DFT results

Crystal & System & Method & Remark & Formation energy relative to CH$_4$(g) and H$_2$(g) [eV] & E$_{ads}$ − E$_{ads}$(clean surface), positive if weaker [eV] \\
\hline
CH adsorbed on Rh(211) precovered with 5.6 C per nm² & 1.07 nm² cell & RPBE//rev-vdW-DF2 & the same calculation in rev-vdW-DF2 missed its lab check on clean surfaces; the layer rearranges into a lower form than its reference & 1.12 & 0.10 \\